DFT results

Ba3Bi4 [Cmcm] by r2SCAN+rVV10 -> density of states at the Fermi level 0.22 per eV per atom
LuFeB4 [Pbam] by r²SCAN -> density of states at the Fermi level 0.19 per eV per atom
WCoRu2 [P4/mmm] by r²SCAN -> density of states at the Fermi level 0.76 per eV per atom
La4Pd12As [No. 229] by r²SCAN -> density of states at the Fermi level 0.21 per eV per atom
Zr2Te3 [No. 12] by r2SCAN+rVV10 -> density of states at the Fermi level 0.54 per eV per atom
Y4Ag3 [No. 139] by r²SCAN -> density of states at the Fermi level 0.68 per eV per atom
Sr3Ga3Al [No. 12] by r²SCAN -> density of states at the Fermi level 0.49 per eV per atom
AgAuSn3 [C2/c] by r²SCAN -> density of states at the Fermi level 0.33 per eV per atom
Pd6In2As [No. 189] by r²SCAN -> density of states at the Fermi level 0.34 per eV per atom
Sc5Pd2Ga5 [No. 71] by r²SCAN -> density of states at the Fermi level 0.66 per eV per atom
ScNi2Si [No. 194] by r²SCAN -> density of states at the Fermi level 0.49 per eV per atom
MoRh3Ga2 [No. 123] by r²SCAN -> density of states at the Fermi level 0.48 per eV per atom
LaZn2Al6 [No. 123] by r²SCAN -> density of states at the Fermi level 0.54 per eV per atom
CaLaInGa [F-43m] by r²SCAN -> density of states at the Fermi level 0.63 per eV per atom
Cs2Tl2Te2Se [No. 12] by r2SCAN+rVV10 -> density of states at the Fermi level 0.078 per eV per atom
Zr4TiAg [No. 123] by r²SCAN -> density of states at the Fermi level 1.00 per eV per atom